Calculated properties

BaY2PtO5 (space group P4/mbm), (001) slab, terminated by a half layer of O, with BaPt beneath, from the bulk band edges
functional: HSE06
valence band maximum below the vacuum level: 5.3 eV

Rb2TbYO4 (space group P-3m1), V_Y center
functional: r2SCAN with HSE06 band edges
number of unpaired spins in charge state -2: 1
number of unpaired spins in charge state -3: 0.00